First-principles data

Os2ZrSc (Fm-3m, No. 225) / PBEsol / resistivity of a square wire of width 8 nm at room temperature, including spin-orbit coupling: 20.6 μΩ cm